Calculated properties

According to PET-OMAD-S (machine-learned potential), Ga3BN4 in Cm, no. 8 (remark: doubtful: the cell and its end members may not have kept one structure) has an energy of mixing from GaN and BN in the P63mc structure of 239.5 meV/atom.